At the optB88-vdW//r2SCAN+rVV10 level, the reaction OH* + Hacac → acac* + H2O (Hacac = acetylacetone (enol)) on methylated a-SiO2 slab modeling SiOCH, bearing 2.8 Si-CH3 groups and 1.4 OH groups per nm² (1.45 nm² supercell) (remark: r2SCAN+rVV10 missed its lab check on barriers; a higher saddle may lie on the way; a lower path may exist; one patch of a glass that a learned potential made; the slab may have a lower form) shows a reaction barrier from the adsorbed state of 1.38 eV and an E_TS − E(separated reactants) of 0.37 eV. According to ωB97M-V//r2SCAN+rVV10, the reaction H(g) + H* → H2(g) (abstraction by a radical) at a surface C atom at a step's edge on 4H-SiC(0001) with bilayer steps and an adsorbed H layer (2.62 nm² surface cell) (remark: r2SCAN+rVV10 missed its lab check on barriers) has an energy barrier measured from the adsorbed state of 0.38 eV, a saddle-point energy relative to the separated reactants of 0.42 eV, an activation energy of the reverse reaction starting from the adsorbed products of 0.52 eV and a maximum uphill energy along the full pathway through desorption, from any state to any later one of 0.42 eV.